DFT results

crystal  case  method  remark  BE(C 1s) relative to E_vac of the surface prior to adsorption (single-line experimental calibration) [eV]
(001)-oriented monoclinic HfO₂ after surface hydroxylation (7.6 × 10¹⁴ OH/cm² in bridging sites)  C atom (in C8H25HfN4; bonded to 3 H and N; C-N 1.47 Å; one of 2 alike) of reacted Hf(NMe2)4 (turned into C8H25HfN4 (with H from the slab, on Hf and O)), coverage 0.95 × 10¹⁴ cm⁻²  HSE06 ΔSCF on r2SCAN+rVV10 geometries  its lab check passed, but had no case like this; other products may be lower  290.07